| Crystal | Case | Method | Remark | Result |
|---|---|---|---|---|
| InGaZnO<sub>4</sub> with an amorphous structure | O atom (bonded to 1 In and 2 Ga; 3.41 Å from the defect) at an O vacancy holding one H (charge +1; as H on metal; the missing O was bonded to 1 In and 2 Zn; nearest metals Zn at 2.0 Å, In at 2.1 Å, Zn at 2.3 Å, Ga at 2.8 Å and Ga at 3.0 Å) | r²SCAN | such values missed their lab check; a learned potential made the glass | ¹⁷O NMR quadrupolar coupling parameter C_Q 5.51 MHz; asymmetry parameter η of the electric field gradient tensor 0.74 |
| a-InGaZnO (In:Ga:Zn = 1:2:1) | O atom (bonded to 2 In and 2 Ga at 1.98 to 2.26 Å), quenched structure 1, no defects | r²SCAN | such values missed their lab check; a learned potential made the glass | ¹⁷O NMR quadrupolar coupling parameter C_Q -2.49 MHz; asymmetry parameter η of the electric field gradient tensor 0.30 |
| a-InGaZnO (In:Ga:Zn = 2:1:1) | O atom (bonded to 1 In, 1 Ga and 1 Zn; 3.13 Å from the defect) at interstitial H (charge -1; as a hydroxyl; nearest metals Zn at 2.5 Å, Ga at 2.8 Å, In at 2.8 Å, In at 3.0 Å and In at 3.0 Å) | LAK on r²SCAN geometries | such values missed their lab check; a learned potential made the glass; it may ionize in a larger cell; metals trap two of the electrons, and in HSE06 such forms are almost never as stable as charge +1 | ¹⁷O NMR quadrupolar coupling parameter C_Q 3.73 MHz |
| a-InGaZnO (In:Ga:Zn = 3:1:1) | O atom (bonded to 3 In and 1 Zn; 2.59 Å from the defect) at an O vacancy holding two H (charge 0; as two H on metals; the missing O was bonded to 2 In and 2 Zn; nearest metals Zn at 1.9 Å, In at 2.2 Å, Zn at 2.5 Å, In at 2.5 Å and Zn at 3.0 Å) | HSE06 on r²SCAN geometries | such values missed their lab check; a learned potential made the glass | ¹⁷O NMR quadrupolar coupling parameter C_Q -2.35 MHz |
| a-InGaZnO (In:Ga:Zn = 1:3:6) | O atom (bonded to 1 Ga and 3 Zn; 3.79 Å from the defect) at interstitial H (charge -1; as a hydroxyl; nearest metals Zn at 2.4 Å, Zn at 2.5 Å, Ga at 2.8 Å, Ga at 2.9 Å and Zn at 2.9 Å) | HSE06 on r²SCAN geometries | such values missed their lab check; a learned potential made the glass; it may ionize in a larger cell; metals trap two of the electrons, and in HSE06 such forms are almost never as stable as charge +1 | ¹⁷O NMR quadrupolar coupling parameter C_Q -2.13 MHz |
| amorphous InZnO_x (In/Zn = 1/1) | O atom (bonded to 4 In at 2.14 to 2.24 Å), quenched structure 2, no defects | r²SCAN | such values missed their lab check; a learned potential made the glass | ¹⁷O NMR quadrupolar coupling parameter C_Q -2.08 MHz; asymmetry parameter η of the electric field gradient tensor 0.81 |
| Ga<sub>2</sub>O<sub>3</sub> with an amorphous structure | O atom (bonded to 4 Ga; 3.18 Å from the defect) at an O vacancy (charge +2; the missing O was bonded to 2 Ga; nearest metals Ga at 2.4 Å, Ga at 2.7 Å, Ga at 3.0 Å, Ga at 3.3 Å and Ga at 3.5 Å) | HSE06 on r²SCAN geometries | such values missed their lab check; a learned potential made the glass | ¹⁷O NMR quadrupolar coupling parameter C_Q -3.49 MHz |
| amorphous GaZnO_x (Ga/Zn = 2/1) | O atom (bonded to 2 Ga and 1 Zn; 3.30 Å from the defect) at interstitial H (charge +1; as a hydroxyl; nearest metals Ga at 2.4 Å, Zn at 2.5 Å, Ga at 2.7 Å, Ga at 2.8 Å and Zn at 2.8 Å) | LAK on r²SCAN geometries | such values missed their lab check; a learned potential made the glass | ¹⁷O NMR quadrupolar coupling parameter C_Q 5.56 MHz |